At the r²SCAN level, Zr$_8$Si$_2$C$_7$ (space group R$\bar{3}$m) shows a calculated band gap of 0.00 eV.
According to r²SCAN, the TiVSb$_4$(10$\bar{1}$) surface (space group P2/m) has a γ$_{surf}$ of 0.82 J m⁻².
According to HSE06, LiMn$_{11}$Ge$_{11}$O$_{32}$(SO$_4$) (space group P1) has a ΔE$_f$ of -1.79 eV atom⁻¹.
At the r²SCAN+rVV10 level, CsAgZrS$_3$ (space group Cmcm) shows a mean atomic volume of 25.0 Å³ per atom.